Crystal  Case  Theory  Remark  Result
Al(CH3)F* on Rh(111)  -  r2SCAN+rVV10//rev-vdW-DF2  the same calculation in rev-vdW-DF2 missed its lab check; some starts fell apart, so it may be short-lived; the slab's lower magnetic state isn't used  formation energy ΔE_f with respect to solid aluminum and gaseous CH4, HF and H2 -2.82 eV
a Si vacancy near the interface of SiO2 on Si0.75Ge0.25(110) strained to Si  4.5 Å into the Si0.75Ge0.25 from interface 2, at a site bonded to 1 Ge + 3 Si, Fermi level at the VBM of Si0.75Ge0.25, against Si  r2SCAN  one site in one model; a nearby site is lower; a lower state of another sort isn't counted; not checked against measurements  defect formation energy in charge state -2 4.29 eV
oxygen vacancy near the GeO2/Ge(001) interface  4.9 Å into the amorphous GeO2 from interface 2, at a site bonded to 2 Ge, Fermi level at the VBM of Ge, against O2 molecules  HISS  one site in one model; not converged with the cell's size; not checked against measurements  defect formation energy in charge state +2 3.49 eV; defect formation energy in charge state +1 3.44 eV
Al(N(CH3)2)Cl adsorbed on Al-terminated θ-CuAl2(001)  -  optB88-vdW//rev-vdW-DF2  the same calculation in rev-vdW-DF2 missed its lab check  formation energy w.r.t. Al(s) + CH4(g) + NH3(g) + HCl(g) + H2(g) -1.52 eV